Computed values

compound, system, theory, adiabatic electron affinity [eV]
gaseous SeF2, name: selenium difluoride, ωB97M-V//ωB97X-D3(BJ), 2.09
gaseous SF3Cl, name: chlorotrifluorosulfur, B2GP-PLYP-D3(BJ)//ωB97X-D3(BJ), 2.38